First-principles data

With the RPA on the volume (on r²SCAN's orbitals), we obtain for Na2FeIrO6 (space group P21/c) a RPA atomic volume of 10.96 Å³ per atom. Calculations on NaFeO3 (space group C2/m) with the RPA on the volume (on r²SCAN's orbitals) yield a RPA atomic volume of 11.27 Å³ per atom. With the RPA on the volume (on r²SCAN's orbitals), we obtain for Ag2InI5 (space group C2) a RPA atomic volume of 38.05 Å³ per atom. With the RPA on the volume (on r²SCAN's orbitals), we obtain for Mg5Fe3H20 (space group I-4m2) a RPA atomic volume of 6.91 Å³ per atom.